## gaseous Sc(NH2)2, name: diamidoscandium
B2GP-PLYP-D3(BJ)//ωB97X-D3(BJ) results
remark: not checked against measurements
vertical ionization energy: 5.88 eV
adiabatic ionization energy: 5.80 eV
vertical electron affinity: 0.57 eV
adiabatic electron affinity: 0.64 eV
anion vertical detachment energy: 0.62 eV

## gaseous SnMe3(dmae), name: (2-dimethylaminoethoxo)trimethyltin
r2SCAN-D4//ωB97X-D3(BJ) results
remark: not checked against measurements
vertical ionization energy: 7.68 eV
adiabatic ionization energy: 6.84 eV

## gaseous Al(SH)2, name: bis(sulfanyl)aluminium
PBE0-D3(BJ)//ωB97X-D3(BJ) results
remark: not checked against measurements
vertical ionization energy: 8.07 eV
adiabatic ionization energy: 7.24 eV
vertical electron affinity: 1.43 eV
adiabatic electron affinity: 1.88 eV
anion vertical detachment energy: 2.22 eV

## gaseous Sn(OtBu)3, name: tris(tert-butoxo)tin
PBE0-D3(BJ)//ωB97X-D3(BJ) results
remark: not checked against measurements
vertical ionization energy: 7.65 eV
adiabatic ionization energy: 6.81 eV
vertical electron affinity: 2.01 eV
adiabatic electron affinity: 2.85 eV
anion vertical detachment energy: 3.24 eV

## gaseous Fe(CO)4(NH3), name: amminetetracarbonyliron
r2SCAN-D4//ωB97X-D3(BJ) results
remark: not checked against measurements; the double hybrid and the other functionals disagree
vertical ionization energy: 7.74 eV
adiabatic ionization energy: 7.15 eV
adiabatic electron affinity (the anion is in loosely held pieces): 1.67 eV

## gaseous (SiH2O)3, name: cyclotrisiloxane
B2GP-PLYP-D3(BJ)//ωB97X-D3(BJ) results
vertical ionization energy: 10.68 eV
adiabatic ionization energy: 10.45 eV

## gaseous BMe(NEtMe), name: (ethylmethylamido)(methyl)boron
CCSD(T)//ωB97X-D3(BJ) results
remark: not checked against measurements
vertical ionization energy: 6.89 eV
adiabatic ionization energy: 5.57 eV

## gaseous VO2F, name: fluorodioxovanadium
CCSD(T)//ωB97X-D3(BJ) results
remark: not checked against measurements; spin-contaminated
vertical ionization energy: 12.05 eV
adiabatic ionization energy: 11.55 eV

## gaseous Ni(EtCp)(OH), name: (ethylcyclopentadienyl)(hydroxo)nickel
ωB97M-V//ωB97X-D3(BJ) results
remark: not checked against measurements; spin-contaminated
vertical ionization energy: 8.05 eV
adiabatic ionization energy: 7.80 eV

## gaseous Ge(OH), name: hydroxogermanium
PBE0-D3(BJ)//ωB97X-D3(BJ) results
remark: not checked against measurements
vertical ionization energy: 7.18 eV
adiabatic ionization energy: 6.92 eV
vertical electron affinity: 0.56 eV
adiabatic electron affinity: 0.67 eV
anion vertical detachment energy: 0.77 eV

## gaseous Sn(GeH3)Cl3, name: trichloro(germyl)tin
B2GP-PLYP-D3(BJ)//ωB97X-D3(BJ) results
remark: not checked against measurements
vertical ionization energy: 10.50 eV
adiabatic ionization energy: 9.80 eV
vertical electron affinity: 0.66 eV
adiabatic electron affinity: 1.85 eV
anion vertical detachment energy: 3.37 eV

## gaseous As(NH2), name: amidoarsenic
PBE0-D3(BJ)//ωB97X-D3(BJ) results
remark: not checked against measurements; a ground state's spin is unsure
vertical ionization energy: 7.87 eV
adiabatic ionization energy: 7.56 eV
vertical electron affinity: 0.61 eV
adiabatic electron affinity: 0.66 eV

## gaseous nBuSH, name: 1-butanethiol
B2GP-PLYP-D3(BJ)//ωB97X-D3(BJ) results
vertical ionization energy: 9.06 eV
adiabatic ionization energy: 8.92 eV

## gaseous H2, name: hydrogen
CCSD(T)//ωB97X-D3(BJ) results
vertical ionization energy: 16.39 eV
adiabatic ionization energy: 15.38 eV

## gaseous SnF2I, name: difluoroiodotin
CCSD(T)//ωB97X-D3(BJ) results
remark: not checked against measurements
vertical ionization energy: 9.62 eV
adiabatic ionization energy: 8.89 eV
adiabatic electron affinity: 4.04 eV

## gaseous IrCp(CO), name: carbonyl(cyclopentadienyl)iridium
B2GP-PLYP-D3(BJ)//ωB97X-D3(BJ) results
remark: not checked against measurements; a ground state's spin is unsure
vertical ionization energy: 7.12 eV
adiabatic ionization energy: 6.89 eV
vertical electron affinity: 1.53 eV
adiabatic electron affinity: 1.81 eV

## gaseous GeCl3(acac), name: (acetylacetonato)trichlorogermane
r2SCAN-D4//ωB97X-D3(BJ) results
remark: not checked against measurements
vertical ionization energy: 9.18 eV
adiabatic ionization energy (the cation is rearranged): 8.84 eV
vertical electron affinity: 0.97 eV
adiabatic electron affinity: 1.58 eV
anion vertical detachment energy: 1.97 eV

## gaseous PbH3, name: lead trihydride
PBE0-D3(BJ)//ωB97X-D3(BJ) results
remark: not checked against measurements
vertical ionization energy: 8.34 eV
adiabatic ionization energy: 7.47 eV
vertical electron affinity: 1.53 eV
adiabatic electron affinity: 2.14 eV
anion vertical detachment energy: 2.57 eV

## gaseous IrH(CO)3, name: tricarbonylhydridoiridium
CCSD(T)//ωB97X-D3(BJ) results
remark: not checked against measurements
vertical ionization energy: 8.72 eV
adiabatic ionization energy: 8.59 eV
vertical electron affinity: 1.10 eV
adiabatic electron affinity: 1.33 eV
anion vertical detachment energy: 1.36 eV

## gaseous MoO2MeCl, name: chloro(methyl)dioxomolybdenum
ωB97M-V//ωB97X-D3(BJ) results
remark: not checked against measurements
vertical ionization energy: 11.48 eV
adiabatic ionization energy (the cation is rearranged): 9.28 eV
vertical electron affinity: 1.65 eV
adiabatic electron affinity: 2.29 eV
anion vertical detachment energy: 2.77 eV

## gaseous Me2S2, name: dimethyl disulfide
CCSD(T)//ωB97X-D3(BJ) results
vertical ionization energy: 8.97 eV
adiabatic ionization energy: 8.06 eV
adiabatic electron affinity: 0.11 eV

## gaseous InHMe2, name: hydridodimethylindium
r2SCAN-D4//ωB97X-D3(BJ) results
remark: not checked against measurements
vertical ionization energy: 9.01 eV
adiabatic ionization energy: 8.12 eV
adiabatic electron affinity: 0.42 eV
anion vertical detachment energy: 1.06 eV

## gaseous Zn(CH2Ph)Cl, name: (benzyl)chlorozinc
ωB97M-V//ωB97X-D3(BJ) results
vertical ionization energy: 8.48 eV

## gaseous YH3, name: yttrium trihydride
r2SCAN-D4//ωB97X-D3(BJ) results
remark: not checked against measurements
vertical ionization energy: 9.03 eV
adiabatic ionization energy (the cation is rearranged): 7.27 eV
vertical electron affinity: 0.80 eV
adiabatic electron affinity: 0.97 eV
anion vertical detachment energy: 1.05 eV